{"compound": "YSc2Al2N5", "space_group": "No. 8", "method": "r²SCAN", "conduction-band effective mass [mₑ]": 0.35}
{"compound": "ordered Sc0.25Ga0.25Al0.5N", "space_group": "No. 10", "method": "r²SCAN", "conduction-band effective mass [mₑ]": 0.31}
{"compound": "LiSrTlCl6", "space_group": "No. 149", "method": "GGA-PBEsol", "conduction-band effective mass [mₑ]": 0.56}
{"compound": "LuAl2N3", "space_group": "No. 44", "method": "HSE", "conduction-band effective mass [mₑ]": 0.47}
{"compound": "SnTl2Se2O8", "space_group": "No. 166", "method": "GGA-PBEsol", "conduction-band effective mass [mₑ]": 0.59}
{"compound": "CuAg2C3N3Se3", "space_group": "No. 8", "method": "r²SCAN", "conduction-band effective mass [mₑ]": 0.47}
{"compound": "Ag3Sb11", "space_group": "No. 8", "method": "HSEsol", "conduction-band effective mass [mₑ]": 0.25}
{"compound": "AuRhO2", "space_group": "No. 194", "method": "r²SCAN", "conduction-band effective mass [mₑ]": 0.55}
{"compound": "AgIn2BiI6", "space_group": "No. 146", "method": "GGA-PBEsol", "conduction-band effective mass [mₑ]": 0.43}
{"compound": "Li2PbGeTe2SSe", "space_group": "Cm", "method": "optPBE-vdW", "remark": "doubtful", "conduction-band effective mass [mₑ]": 0.66}
{"compound": "cesium azide", "space_group": "No. 166", "method": "mBJ", "conduction-band effective mass [mₑ]": 0.98}
{"compound": "ordered Bi2Te0.75S2.25", "space_group": "No. 6", "method": "rVV10", "conduction-band effective mass [mₑ]": 0.27}
{"compound": "PbTi2SnO6", "space_group": "No. 38", "method": "GGA-PBEsol", "remark": "doubtful", "conduction-band effective mass [mₑ]": 1.12}
{"compound": "Zr3GeO8", "space_group": "No. 12", "method": "GGA-PBEsol", "conduction-band effective mass [mₑ]": 0.63}
{"compound": "BeHgS2", "space_group": "No. 115", "method": "rMGGAC", "conduction-band effective mass [mₑ]": 0.24}
{"compound": "Na2SrPbCl6", "space_group": "No. 146", "method": "MVS", "conduction-band effective mass [mₑ]": 1.30}
{"compound": "Hf4Pt3NiGe4", "space_group": "No. 160", "method": "GGA-PBEsol", "conduction-band effective mass [mₑ]": 1.10}
{"compound": "ordered In0.75Al0.25Sb0.25As0.75", "space_group": "No. 25", "method": "TASK", "conduction-band effective mass [mₑ]": 0.06}
{"compound": "PbHgS2", "space_group": "No. 156", "method": "HSE12", "conduction-band effective mass [mₑ]": 0.21}
{"compound": "BeHgGe2P4", "space_group": "No. 82", "method": "HSE", "remark": "doubtful", "conduction-band effective mass [mₑ]": 0.28}
{"compound": "scandium vanadate", "space_group": "No. 63", "method": "GAM", "conduction-band effective mass [mₑ]": 1.16}
{"compound": "ordered Ba0.5Sr0.25Ca0.25Se", "space_group": "No. 65", "method": "LDA", "remark": "doubtful", "conduction-band effective mass [mₑ]": 0.38}
{"compound": "ordered Cs0.5K0.5HBr2", "space_group": "No. 97", "method": "r²SCAN", "conduction-band effective mass [mₑ]": 0.38}
{"compound": "ordered Mg0.4Zn0.6Se0.6Te0.4", "space_group": "No. 8", "method": "LDA", "conduction-band effective mass [mₑ]": 0.11}
{"compound": "ordered CsRb0.5K0.5ClF", "space_group": "No. 10", "method": "r²SCAN+D3(BJ)", "conduction-band effective mass [mₑ]": 0.46}
{"compound": "LiScAuTl", "space_group": "No. 216", "method": "r²SCAN", "remark": "doubtful: the gap is so narrow that the bands may be inverted", "conduction-band effective mass [mₑ]": 0.71}
{"compound": "Zr3S2Se4", "space_group": "No. 156", "method": "HLE17", "conduction-band effective mass [mₑ]": 0.69}
{"compound": "Ba4LiAg3P4", "space_group": "No. 44", "method": "GGA-PBEsol", "remark": "doubtful: the gap is so narrow that the bands may be inverted", "conduction-band effective mass [mₑ]": 0.47}
{"compound": "KGaGeSe4", "space_group": "No. 82", "method": "HISS", "conduction-band effective mass [mₑ]": 0.38}
{"compound": "CaInP", "space_group": "No. 156", "method": "HLE17", "conduction-band effective mass [mₑ]": 0.42}
{"compound": "KLiO", "space_group": "No. 129", "method": "HSE", "conduction-band effective mass [mₑ]": 0.52}
{"compound": "sodium hydrogen selenide", "space_group": "No. 38", "method": "rev-vdW-DF2", "conduction-band effective mass [mₑ]": 0.27}